Computed values

According to PET-MAD-S 1.6 (machine-learned potential), LaAgBiF (P4/nmm) has a Voigt–Reuss–Hill shear modulus of 27.79 GPa, an aggregate Young's modulus Y (VRH) of 73.55 GPa, an elastic modulus C11 of 122.6 GPa, an elastic modulus C12 of 53.41 GPa, an elastic modulus C13 of 59.44 GPa and an elastic modulus C33 of 67.67 GPa.
At the PET-OMat-S (machine-learned potential) level, CoNi6W (Fmmm) shows a Voigt–Reuss–Hill shear modulus of 92.34 GPa, an aggregate Young's modulus Y (VRH) of 242.1 GPa, a Voigt-Reuss-Hill Poisson ratio ν_VRH of 0.311, a polycrystalline longitudinal sound velocity of 5.553 km/s, a transverse sound velocity vt of the polycrystalline aggregate of 2.910 km/s and a Debye temperature derived from elastic moduli of 431.5 K.
At the PET-OMAD-S (machine-learned potential) level, Ge3Pb6Sn (I-4m2) shows a Voigt–Reuss–Hill shear modulus of 12.90 GPa, an aggregate Young's modulus Y (VRH) of 34.58 GPa, an elastic modulus C11 of 55.09 GPa, an elastic modulus C12 of 22.57 GPa, an elastic modulus C13 of 30.34 GPa and an elastic modulus C33 of 47.96 GPa.
According to MACE-MPA-0 (machine-learned potential), Al2BaO6Sc (R-3) has a Voigt–Reuss–Hill shear modulus of 30.55 GPa, an aggregate Young's modulus Y (VRH) of 82.23 GPa, an elastic modulus C11 of 172.6 GPa, an elastic modulus C12 of 60.38 GPa, an elastic modulus C13 of 46.44 GPa and an elastic modulus C33 of 151.3 GPa.
At the SevenNet-0 (machine-learned potential) level, Al2Co4CrNi (R-3m) shows a Voigt–Reuss–Hill shear modulus of 56.52 GPa, an aggregate Young's modulus Y (VRH) of 153.3 GPa, an elastic modulus C11 of 289.1 GPa, an elastic modulus C12 of 146.7 GPa, an elastic modulus C13 of 96.68 GPa and an elastic modulus C33 of 340.5 GPa.
At the MACE-MPA-0 (machine-learned potential) level, Co4Cu3 (I4/mmm) (at the lattice parameters of Co4Pt3) shows a Voigt–Reuss–Hill shear modulus of 44.80 GPa, an aggregate Young's modulus Y (VRH) of 112.0 GPa, an elastic modulus C11 of 128.8 GPa, an elastic modulus C12 of 27.85 GPa, an elastic modulus C13 of 62.72 GPa and an elastic modulus C33 of 109.1 GPa.
According to PET-OMat-S (machine-learned potential), CrPPdPt4 (P4/mmm) has a Voigt–Reuss–Hill shear modulus of 61.12 GPa, an aggregate Young's modulus Y (VRH) of 165.2 GPa, an elastic modulus C11 of 255.5 GPa, an elastic modulus C12 of 181.2 GPa, an elastic modulus C13 of 129.3 GPa and an elastic modulus C33 of 274.6 GPa.
According to r2SCAN, BiKO6Sn2 (R3) has a Voigt–Reuss–Hill shear modulus of 72.62 GPa, an aggregate Young's modulus Y (VRH) of 184.5 GPa, an elastic modulus C11 of 250.7 GPa, an elastic modulus C12 of 115.0 GPa and an elastic modulus C13 of 71.12 GPa.
At the PBEsol level, CaLaAuSSe2 (Cmcm) shows a Voigt–Reuss–Hill shear modulus of 23.69 GPa, an aggregate Young's modulus Y (VRH) of 62.30 GPa, a Voigt-Reuss-Hill Poisson ratio ν_VRH of 0.315, a polycrystalline longitudinal sound velocity of 3.656 km/s and a transverse sound velocity vt of the polycrystalline aggregate of 1.900 km/s.
According to MACE-MPA-0 (machine-learned potential), Ni4Ta3 (I4/mmm) has a Voigt–Reuss–Hill shear modulus of 72.52 GPa, an aggregate Young's modulus Y (VRH) of 190.5 GPa, an elastic modulus C11 of 214.9 GPa, an elastic modulus C12 of 148.3 GPa, an elastic modulus C13 of 128.7 GPa and an elastic modulus C33 of 304.0 GPa.
At the MACE-MPA-0 (machine-learned potential) level, NbMoN2 (Pmma) shows a Voigt–Reuss–Hill shear modulus of 160.3 GPa, an aggregate Young's modulus Y (VRH) of 421.3 GPa, a Voigt-Reuss-Hill Poisson ratio ν_VRH of 0.314, a polycrystalline longitudinal sound velocity of 8.304 km/s, a transverse sound velocity vt of the polycrystalline aggregate of 4.325 km/s and a Debye temperature derived from elastic moduli of 657.9 K.
According to MACE-MPA-0 (machine-learned potential), Au4MnZn3 (I4/mmm) has a Voigt–Reuss–Hill shear modulus of 19.28 GPa, an aggregate Young's modulus Y (VRH) of 54.83 GPa, an elastic modulus C11 of 166.1 GPa, an elastic modulus C12 of 72.15 GPa, an elastic modulus C13 of 114.9 GPa and an elastic modulus C33 of 121.5 GPa.
According to MACE-MPA-0 (machine-learned potential), AlY (Cmcm) has a Voigt–Reuss–Hill shear modulus of 28.56 GPa, an aggregate Young's modulus Y (VRH) of 71.33 GPa, a Voigt-Reuss-Hill Poisson ratio ν_VRH of 0.249, a polycrystalline longitudinal sound velocity of 4.650 km/s, a transverse sound velocity vt of the polycrystalline aggregate of 2.689 km/s and a Debye temperature derived from elastic moduli of 306.5 K.
According to optPBE-vdW, AlNSeZn (R3m) has a Voigt–Reuss–Hill shear modulus of 48.13 GPa, an aggregate Young's modulus Y (VRH) of 124.2 GPa, an elastic modulus C11 of 175.6 GPa, an elastic modulus C12 of 57.15 GPa, an elastic modulus C13 of 52.67 GPa and an elastic modulus C33 of 217.0 GPa.
At the PET-OMat-S (machine-learned potential) level, B3Ti2Zr2 (C2/m) shows a Voigt–Reuss–Hill shear modulus of 60.79 GPa, an aggregate Young's modulus Y (VRH) of 155.6 GPa, a Voigt-Reuss-Hill Poisson ratio ν_VRH of 0.280, a polycrystalline longitudinal sound velocity of 6.342 km/s, a transverse sound velocity vt of the polycrystalline aggregate of 3.507 km/s and a Debye temperature derived from elastic moduli of 472.7 K.
According to PET-OMat-S (machine-learned potential), Al2NiRh (Fm-3m) has a Voigt–Reuss–Hill shear modulus of 38.49 GPa, an aggregate Young's modulus Y (VRH) of 107.4 GPa, an elastic modulus C11 of 177.8 GPa, an elastic modulus C12 of 167.0 GPa, an elastic modulus C44 of 103.7 GPa and a Voigt-Reuss-Hill Poisson ratio ν_VRH of 0.395.